a Si dangling bond (backed by two Si and one Ge) near the interface of nitrided SiO2 on Si0.75Ge0.25(110) strained to Si, 0.9 Å into the Si0.75Ge0.25 from interface 2, total charge 0, reaction: Si• + H2 → Si-H + H by RPBE + transition-state theory with a kT/h prefactor (remark: one path at one site in one model; the released atom ends up bonded, not free; the same calculation in HSE06 missed its lab check) → log10 kf (kf in s⁻¹, ZPE-corrected) at 125 °C 1.9, log10 kf (kf in s⁻¹, ZPE-corrected) at 400 °C 6.6, zero-point-corrected log10 of the reverse reaction rate in s⁻¹ at 125 °C 8.9, zero-point-corrected log10 of the reverse reaction rate in s⁻¹ at 400 °C 10.8
amorphous HfO2 on amorphous InGa3Zn2O8, Zn atom (bonded to 4 O at 1.89 to 2.12 Å; 6.2 Å into the amorphous InGa3Zn2O8 from the interface) in a stack by HSE06 ΔSCF (remark: atoms' shifts narrowly missed their lab check; one small model of the interface) → Zn 2p CLS vs. mean BE inside a-InGa₃Zn₂O₈ 0.33 eV
Co at the Σ27 (115)[1-10] symmetric tilt grain boundary in fcc Cu, substituting for Cu, 3.01 solute atoms per nm² by LDA + Landauer transport (remark: the same calculation in r2SCAN missed its lab check on pure metals' clean boundaries; may depend on the cell's size; the solute hardly binds there; the solute's site lies off the boundary plane; the functionals differ widely on the added resistance; what a magnetic solute adds depends strongly on the functional; may not be converged; the boundary changed form in its last relaxation) → solute-induced increase in specific grain boundary resistance 0.123 fΩ m², RA 0.242 fΩ m², mean electron reflectivity 21.5 %, area-normalized Landauer conductance 0.8897 ×10¹⁵ S/m²
a shorted capacitor of tetragonal (P4mm) PbTiO3 (001) between Pt(001) electrodes, 17 cation planes thick, ending in TiO2, fcc Pt strained to fit the film, abrupt single-domain model, with Hf in place of all the outermost cations at its top interface, polarized away from the top interface, at the interface that the polarization points away from by r2SCAN+rVV10 (remark: not checked against measurements) → distance between the film's outermost cation plane and the first electrode plane 2.62 angstrom, buckling of the first electrode layer 0.00 angstrom, net charge of the nearer electrode half by Bader partitioning, normalised to interface area 1.97 e/nm², mean O Bader charge (outermost O sites of the film) -1.17 e, maximum O–cation rumpling at the film's termination (positive for O outward) 0.53 angstrom
CI₃⁺ formation from gas-phase CClI₃ (e⁻ + CClI₃ → CI₃⁺ + Cl + 2e⁻) by r2SCAN-D4//ωB97X-D3(BJ) → thermodynamic threshold energy at 0 K 10.03 eV
gaseous InFI, name: fluoroiodoindium by ωB97M-V//ωB97X-D3(BJ) (remark: not checked against measurements) → ionisation energy (vertical) 8.84 eV, adiabatic ionisation energy 8.03 eV, EA_ad 3.24 eV
reaction TiCpCl2* + AlH3Cl* → TiHCpCl2* + AlH2Cl* on Al-terminated Al3Ti(110) by rev-vdW-DF2 (remark: this method missed its lab check; only an estimate, as no saddle converged) → ETS − EIS, with the reactants adsorbed separately as the initial state 0.31 eV
the reaction cyclo[C(CHCH2)CHCHCHCH]* + O* → cyclo[C(CHCH)CHCHCHCH]* + OH* on Ni(111) by optB88-vdW//rev-vdW-DF2 (remark: not checked against measurements) → ΔEr (each adsorbed species calculated separately) 0.24 eV
intermediate in the aqueous cleavage of the Si-N bond of Si(NH2)3-NH2 (a cluster model of silicon nitride) by water (helped by NH4⁺), 3 further explicit waters, etchant at 1 mol/L, associative path; at this point: adduct by ωB97M-V/SMD//B3LYP-D4 → Si(central)–N(leaving) Wiberg index 0.37, IAO atomic charge at the Si centre 1.73 e, partial charge on the leaving nitrogen from intrinsic atomic orbital analysis -0.77 e, Si-O WBO (newly formed bond) 0.57
H-terminated Si(001)-(2×1), reaction SnCl4(g) + H* → SnCl3* + HCl(g) (exchange with a surface group; the two bonds swap partners) at a surface Ge atom next to Ge, 2.36 nm² cell by transition-state theory on r2SCAN+rVV10 (remark: not checked against measurements; other bonds change too) → base-10 logarithm of the rate constant (s⁻¹) at 800 °C, with the adsorbed state as the initial state 8.3, base-10 logarithm of the rate constant (s⁻¹) at 1000 °C, with the adsorbed state as the initial state 9.0
Fe adatom on free-standing O-doped 1H-MoTe₂ monolayer (one upper-face Te replaced by O) by r2SCAN+rVV10 (remark: not checked against measurements; a trap on the path costs more to leave; from below, a trap on the path costs more to leave; assumes that the spin changes freely) → Eb(top→bottom) through the sheet, referenced to the landing site 0.78 eV, out-of-plane diffusion barrier across the sheet from the bottom side, from the landing site 0.23 eV
(101)-oriented α-cristobalite SiO₂ with 4.9 single surface silanol groups per square nanometer, etch step (*O)3SiF + H2S(g) → (*O)2SiF(SH) + *OH (H2S breaking the Si-O back bond), 1.63 nm² cell by RPBE//r2SCAN+rVV10 (remark: r2SCAN+rVV10 missed its lab check on barriers) → E(TS) − E(adsorbed reactants) 1.97 eV, ΔE‡ measured from the separated reactants 1.79 eV, reverse barrier 0.12 eV
reaction Rh(acac)(cod)(g) + 3/4 CH3CH2OH(g) → Rh(s) + 7/4 CH2CO(g) + 5 C2H4(g) + CO(g), acac: acetylacetonate, cod: 1,5-cyclooctadiene by r2SCAN+rVV10//rev-vdW-DF2 (remark: this method missed its lab check, putting depositions too far uphill) → reaction energy (electronic) 7.12 eV, Gibbs free energy of reaction at 200 °C and 1 bar partial pressure of each gas 1.48 eV, Gibbs free energy of reaction at 300 °C and 1 bar partial pressure of each gas 0.44 eV, Gibbs free energy of reaction at 400 °C and 1 bar partial pressure of each gas -0.59 eV
amorphous InGaZnO_x (In/Ga/Zn molar ratio 10/1/1), O atom (bonded to 3 In and 1 Zn at 1.91 to 2.22 Å), defect-free, quenched sample 3 by r2SCAN with semicore states (remark: such values missed their lab check; a learned potential made the glass) → oxygen-17 quadrupolar coupling C_Q 1.78 MHz
HfF4(100), top Hf atom (originally bonded to 6 F) carrying 3 Cl (the surface has 3 F fewer), 1.52 nm² cell by r2SCAN+rVV10 (remark: a state may be metastable) → net Bader charge on the Hf atom 2.71 e, total Bader charge on the ligands -1.85 e, outward atomic displacement of Hf 0.10 angstrom, length of the shortest bond between Hf and a surface atom 2.09 angstrom, number of surface bonds retained by the Hf atom 4
gaseous ZnEtPh⁺, doublet, cation of: ethyl(phenyl)zinc by ωB97X-D3(BJ) → length of the shortest bond between central Zn and ligand C 1.939 angstrom, maximum centre-to-ligand Zn–C distance 2.143 angstrom, C-Zn-C bond angle 179 deg
polar orthorhombic (Pca21) HfO2 with Ce on 3.12% of the cation sites, stress-free, one quasi-random Hf31CeO64 cell by r2SCAN → lattice constant a 5.257 angstrom, b-axis lattice constant 5.044 angstrom, c lattice parameter 5.074 angstrom
polar o-phase (Pca21) ZrO₂ (100) film with 6 layers of metal ions and vacuum on both sides, polar axis c, 1×2 cell, bare, doped with 1 Si for Zr per 51 Å² cell, dopants in the outermost cation layer by PBEsol on r2SCAN+rVV10 geometries (remark: not checked against measurements) → solution energy with α-cristobalite consumed and monoclinic ZrO₂ released -0.251 eV per Si, change in vacuum-level offset upon doping (face nearer the dopants minus far face) 0.79 eV
NaCl [Fm-3m], cleavage on the (100) plane, cut between atomic planes 2.80 Å apart, with Na and Cl outermost on both sides by r2SCAN → cleavage stress σ at an opening of 0.15 Å (unrelaxed) 2.12 GPa, cleavage stress σ at an opening of 0.3 Å (unrelaxed) 3.08 GPa, cleavage stress σ at an opening of 0.45 Å (unrelaxed) 3.51 GPa, cleavage stress σ at an opening of 0.6 Å (unrelaxed) 3.10 GPa, cleavage stress σ at an opening of 0.8 Å (unrelaxed) 2.19 GPa, cleavage stress σ at an opening of 1.05 Å (unrelaxed) 2.19 GPa
isolated neutral Na–Sb atom pair, lowest electronic state found, positive if the Sb end is positive by scalar-relativistic r2SCAN → dipole moment with the atoms 0.5 Å apart 2.12 D, dipole moment with the atoms 0.6 Å apart 2.01 D, dipole moment with the atoms 0.7 Å apart -0.33 D, dipole moment with the atoms 0.8 Å apart -4.59 D, dipole moment with the atoms 0.9 Å apart -3.47 D, dipole moment with the atoms 1 Å apart -3.65 D
thermal ALD of Mo on Mo(321) using Mo(CO)₆ and H₂O, doses: 10 Pa for 2 s then 100 Pa for 10 s, with 5 s purges by a mean-field microkinetic model on optB88-vdW//rev-vdW-DF2 (worse than guessing on published processes) (remark: this model missed its lab check; every site acts as a step edge in the model; the model has no sink for the precursor's carbon, so any that stays limits growth; saturation is unsure, as dense layers rebuild the surface; unlimited, CVD-like growth from an endless supply of gas, with solid C favoured) → net Mo atom uptake per ALD cycle at 300 °C 48000 atoms/nm², net Mo atom uptake per ALD cycle at 400 °C 7100 atoms/nm²
RuAl(110), terrace coverage 9.0 F/nm², etch step *AlF + *F → AlF2(g) (the Al is an adatom, and takes F from the terrace), 1.00 nm² cell by r2SCAN+rVV10 (remark: not checked against measurements; r2SCAN+rVV10's magnetism here may be an artefact) → ΔE_rxn before desorption of the products -0.35 eV
dissociative electron attachment to gas-phase BCl(OH) forming OH⁻ and BCl by PBE0-D3(BJ)//ωB97X-D3(BJ) (remark: not checked against measurements) → thermodynamic threshold energy at 0 K 3.25 eV
HfO2/SiO2 on Si(001) (model 2), mean line of the regular Si atoms inside the amorphous SiO2 on the channel's lower face in a stack by HSE06 ΔSCF (remark: one small model of the interface; the frozen core made Si's shifts 12% too large in test molecules; includes this model's interface dipole) → core-level shift (CLS) of Si 2p from its mean binding energy at interior sites of the silicon layer 3.47 eV
amorphous TiO₂ surface with an OH density of 4.1 nm⁻², reaction Ru(tmm)(CO)3 → Ru(tmm)(CO)2* + CO (Ru(tmm)(CO)3 = tricarbonyl(trimethylenemethane)ruthenium) at a full inhibitor layer of 3-hexyne (bound by hexyne + H* → C6H11*; 2.7 per nm²), 1.46 nm² cell by HSE06-D3(BJ)//r2SCAN+rVV10 (remark: not checked against measurements; one patch of a glass that a learned potential made) → reaction energy before product desorption, relative to the separated reactants 1.71 eV, reaction energy including product desorption, relative to the separated reactants 1.97 eV
Al₃Y intermetallic [P6₃/mmc, no. 194], Al_Y-V_Y pair by r2SCAN + transition-state theory with r2SCAN vibrations (remark: this method missed its lab check on diffusion in compounds) → base-10 logarithm of the point-defect diffusivity (cm²/s) at 300 °C for migration within the basal plane -28.8
CoSi₂(111) without adsorbates, its outer trilayer consisting of one Co plane between two Si planes, O atom (in CO; bonded to C) of reacted W(CO)6 (split into C5O5W (on Co and Si) and CO (on Co)), coverage 0.91 per nm² by r2SCAN ΔSCF on r2SCAN+rVV10 geometries (remark: its lab check passed, but had no case like this; other products may be lower) → Fermi-referenced O 1s XPS binding energy calibrated to a single measured peak 531.94 eV
a-GaZnO (Ga:Zn = 5:1), Ga atom (bonded to 4 O; 3.32 Å from the defect) at an O vacancy holding one H (charge -1; as H on metal; the missing O was bonded to 3 Ga; nearest metals Ga at 1.5 Å, Ga at 1.7 Å, Ga at 1.9 Å, Ga at 3.3 Å and Ga at 3.5 Å) by r2SCAN (remark: not checked against measurements; a learned potential made the glass; metals trap two of the electrons, and in HSE06 such forms are almost never as stable as charge +1; without the cell's charged background, about 0.2 eV higher per unit of positive charge; with the core hole its sign may differ) → initial-state Ga 1s core-level binding energy shift relative to the Ga average in the defect-free film -0.14 eV, change in the atom's initial-state Ga 1s binding energy on introducing the defect -0.29 eV
W [Im-3m], Y on W's site at the top of the slip by 1/2[1-11] on (110) by r2SCAN (remark: not checked against measurements) → segregation energy at the site closest to the fault plane (negative = bound) -0.881 eV, change in fault energy per 1% of sites, estimated for a dilute random solid solution -34.6 mJ/m²
TaN [P-6m2], WC-type structure, in shear on (11-22) along [11-2-3], other stresses relaxed by r2SCAN → strain perpendicular to the slip plane at a shear strain of 1.4% 0.1 %, strain perpendicular to the slip plane at a shear strain of 3.5% 0.3 %, strain perpendicular to the slip plane at a shear strain of 7% 0.8 %, strain perpendicular to the slip plane at a shear strain of 10.5% 1.4 %, strain perpendicular to the slip plane at a shear strain of 14% 2.3 %, strain perpendicular to the slip plane at a shear strain of 17.5% 3.5 %
wurtzite CdSe [P6₃mc, no. 186], hafnium on the cadmium site, with the pure elements as reservoirs by r2SCAN+rVV10 with HSE06 band edges (remark: not checked against measurements) → defect formation enthalpy with the Fermi energy at midgap -1.37 eV, ground-state defect charge for EF − EV = Eg/2 2 e
Mo(OH)Cl₄ on the Mo/Si-terminated (110) surface of tetragonal MoSi₂ by optB88-vdW//rev-vdW-DF2 (remark: the same calculation in rev-vdW-DF2 missed its lab check) → ΔEf [Mo(s), HCl(g), H₂O(g), H₂(g) reference] -6.36 eV